Simulation summary

Ag2POF5 [Imm2] by r2SCAN → calculated direct gap Eg,dir 2.370 eV
tetragonal Fe4Ir2GaSn [P-4m2, tetragonal], fixed Fe4Ir2GaGe cell by HSE06 → electronic DOS in a window of about ±0.2 eV centered on the Fermi energy 0.264 states/eV per atom, spin polarization around the Fermi energy 8.39 %, maximum atom-resolved spin moment 3.320 Bohr magnetons
lonsdaleite (C) [P6_3/mmc, hexagonal] by r2SCAN (remark: without LO-TO splitting) → ω_max(Γ) 1328 cm^-1; vs lab value: C (diamond, Fd-3m): highest zone-centre phonon 1332.3 cm⁻¹ (triply degenerate, only first-order mode, Raman)
Bi2GeO5 [Cmc21], -1.5% biaxial strain in the (001) plane by PBEsol → calculated energy band gap 2.17 eV; vs lab value: Bi2GeO5 (orthorhombic, Cmc21): optical gap 3.35 eV (powder, nanostructure, from absorption edge near 370 nm, nanosheet microflowers, UV-vis diffuse reflectance)
tetragonal IrCu [I4_1/amd, tetragonal] by SevenNet-0 (machine-learned potential) → enthalpy of formation 0.19 eV per atom
MgZrCoRh [P-42m], on the lattice of MgZrRuRh by LDA → electronic DOS in a window of about ±0.4 eV centered on the Fermi energy 0.483 states/eV per atom
trigonal AuPd2NiSn2 [P3m1, trigonal] by r2SCAN → atomic volume 16.6 Å3/atom
orthorhombic Hf3Co2Pt2Si5 [Pmm2, orthorhombic] by HSE06 → calculated energy band gap 0.00 eV
monoclinic La2RhPdB2N2 [C2, monoclinic] by PET-OMat-S (machine-learned potential) → polycrystalline shear modulus in the Voigt-Reuss-Hill approximation 62.91 GPa, VRH-averaged elastic modulus E 165.1 GPa, highest zone-center phonon frequency of the computed cell 1052 cm^-1, configurational energy (P-4m2 ordering taken as zero) -5.152 meV per atom, ν_VRH 0.312, polycrystalline longitudinal elastic wave velocity vl 5.455 km/s
orthorhombic SeOH2 [Pca2_1, orthorhombic], under an applied pressure of 3 GPa by HSE06+D3 → lattice parameter a 4.135 Å, cell parameter along the b axis 6.764 Å, lattice constant c 6.277 Å, mass per unit volume 3.670 g cm⁻³, average distance from each atom to its closest neighbor 1.234 Å, shortest Se–neighbor distance in the first coordination shell 1.481 Å
monoclinic In2Ga3P4Sb [Cm, monoclinic] by PBEsol → directionally averaged hole effective mass (harmonic mean) 0.122 m0
monoclinic LaY2Co4Ga2 [C2/m, monoclinic] by r2SCAN → lattice parameter a 10.27 Å, cell parameter along the b axis 4.181 Å, lattice constant c 7.998 Å, mass per unit volume 6.810 g cm⁻³, average distance from each atom to its closest neighbor 2.554 Å, conventional unit-cell parameter β 100.8 degrees